Formula & Case & Theory & Remark & Result \\
\hline
bare Ru(0001) & reaction Hf(OtBu)4 → C16H35HfO4* + H* (by C-H scission; Hf(OtBu)4 = tetrakis(tert-butoxo)hafnium) at a full inhibitor layer of (dimethylamino)trimethylsilane (bound by SiMe3(NMe2) → SiC5H14N* + ½ H2; 1.9 per nm²), 1.57 nm² cell & r2SCAN+rVV10 & an unconfirmed saddle; the inhibitors move aside, over an unknown barrier & C–H distance between the reacting atoms in the transition state 1.58 Å; H–Ru distance between the reacting atoms in the transition state 1.68 Å; C–Ru distance between the reacting atoms in the transition state 2.31 Å \\
bare (110) face of tungsten & reaction Zr(NMe2)4 → C8H23N4Zr* + H* (by C-H scission; Zr(NMe2)4 = tetrakis(dimethylamido)zirconium) at a full inhibitor layer of acetic acid (bound by AcOH → C2H3O2* + ½ H2; 7.4 per nm²), lateral cell area: 1.48 nm² & r2SCAN+rVV10 & the inhibitors move aside, over an unknown barrier & C–H distance between the reacting atoms in the transition state 1.62 Å; H–W distance between the reacting atoms in the transition state 1.92 Å; C–W distance between the reacting atoms in the transition state 3.15 Å \\